Compound & System & Theory & Remark & Result \\
\hline
H-covered Si(001)-2×1 with rebonded SB steps & reaction BH3(g) + H* → BH2* + H2(g) (exchange with a surface group; the two bonds swap partners) at a surface Si atom that is rebonded to a step, periodic surface cell, 4.73 nm² & ωB97M-V//r²SCAN+rVV10 with a CCSD(T) cluster correction & not checked against measurements; a higher saddle may lie on the way; other bonds change too; the saddle covers only a later part of the step & reverse barrier height with respect to the products in their adsorbed state 0.58 eV \\
a-SiO$_{2}$ with free OH at 1.4 per nm² & ligand transfer O* + Htfac → O-H* + tfac* (tfac = trifluoroacetylacetonate), which hands tfac to a top Si atom (originally bonded to 4 O), 1.45 nm^2 surface supercell & rev-vdW-DF2//r²SCAN+rVV10 & not checked against measurements; one patch of a glass that a learned potential made; other bonds change too; the site is in a strained three-membered ring; the surface is metastable, as it has a lower form & activation energy of the reverse reaction 1.33 eV \\